Computed values

Im-3m Na(110) on P212121 BaSiO3(001) was studied in r2SCAN+rVV10 (remark: this method failed a lab check: work of separation), where its work of separation equals 0.398 J/m^2.
Within r2SCAN+rVV10, cubic CoSi(100) on top of tetragonal Y<sub>2</sub>BiO<sub>2</sub>(001) is found to have a work of separation of 2.72 J/m^2, a shortest interfacial contact distance of 2.63 Å and a CPD of 0.506 eV.
P63/mmc Mg(0001) on P63/mmc Ta3AlC2(0001) was studied in r2SCAN+rVV10, where its work of separation equals 3.41 J/m^2, its shortest interfacial contact distance equals 3.02 Å and its CPD equals -1.21 eV.
Ru(0001) on Sn-ended Zr2SnC(0001) (211 MAX structure) was studied in r2SCAN+rVV10, where its work of separation equals 3.71 J/m^2, its W<sub>ad</sub> (capped at 2γ_metal) equals 3.71 J/m^2, its wetting angle θ equals 81.7 deg and its equilibrium interfacial distance d<sub>0</sub> equals 2.30 Å.
Within r2SCAN+rVV10, hexagonal ScB<sub>2</sub>(10-11) on top of orthorhombic Si<sub>2</sub>CN<sub>4</sub>(100) (remark: this method failed a lab check: work of separation) is found to have a work of separation of 2.12 J/m^2.
InSe(0001) [P-6m2] on top of rhombohedral CdCl<sub>2</sub>(0001) was studied in r2SCAN+rVV10, where its work of separation equals 0.232 J/m^2, its shortest interfacial contact distance equals 3.80 Å and its interfacial dipole equals 0.0558 eV.
R-3m Sb(0001) on I4/mcm TiSb2(110) was studied in r2SCAN+rVV10, where its work of separation equals 1.01 J/m^2, its shortest interfacial contact distance equals 2.75 Å and its CPD equals -0.524 eV.
hexagonal WS<sub>2</sub>(0001) on top of cubic NaBr(110), lattice match 2 was studied in r2SCAN+rVV10, where its work of separation equals 0.214 J/m^2, its shortest interfacial contact distance equals 3.29 Å and its interfacial dipole equals -0.116 eV.
Within r2SCAN+rVV10, rhombohedral RbTbS<sub>2</sub>(10-14) on top of rhombohedral CaPdF<sub>6</sub>(01-12) is found to have a work of separation of 1.41 J/m^2, a shortest interfacial contact distance of 2.11 Å and an interfacial dipole of -1.86 eV.
Within r2SCAN+rVV10, monoclinic Ta<sub>2</sub>Se<sub>3</sub>(10-1) on top of AlB2-type YSi<sub>2</sub>(11-20) is found to have a work of separation of 0.626 J/m^2, a shortest interfacial contact distance of 2.69 Å and a CPD of 0.830 eV.
hexagonal Zr<sub>5</sub>Si<sub>3</sub>(10-10) on top of hexagonal WC(10-11) was studied in r2SCAN+rVV10, where its work of separation equals 4.12 J/m^2, its shortest interfacial contact distance equals 2.43 Å and its CPD equals -0.525 eV.
F-43m LiZnP(110) on I4/mmm Pr2O2Te(101), fit 2 was studied in r2SCAN+rVV10, where its work of separation equals 1.00 J/m^2, its shortest interfacial contact distance equals 1.86 Å and its interfacial dipole equals 2.04 eV.
P-4m2 AlGaAs2(100) [zincblende (110)] on Pbam Pb3O4(100) was studied in r2SCAN+rVV10, where its work of separation equals 1.58 J/m^2, its shortest interfacial contact distance equals 1.72 Å and its interfacial dipole equals -0.386 eV.
cubic CrN(100) on top of cubic NaBr(100) was studied in r2SCAN+rVV10, where its work of separation equals 0.416 J/m^2, its shortest interfacial contact distance equals 3.01 Å and its interfacial dipole equals 0.816 eV.
Pm-3m CsCl(110) on P21/m ZrS3(001) was studied in r2SCAN+rVV10, where its work of separation equals 0.230 J/m^2, its shortest interfacial contact distance equals 3.56 Å and its interfacial dipole equals -0.185 eV.
hexagonal GaN(10-10) on top of hexagonal MoTe<sub>2</sub>(0001) was studied in r2SCAN+rVV10, where its work of separation equals 0.489 J/m^2, its shortest interfacial contact distance equals 3.28 Å and its interfacial dipole equals 0.257 eV.